| Formula | Space group | Theory | Heat of formation [eV/atom] |
|---|---|---|---|
| AgSbO3 (silver metaantimonate) | Pn-3 | r2SCAN | -1.10 |
| Ba2Al2Si2O8Te | R-3 | r2SCAN | -3.10 |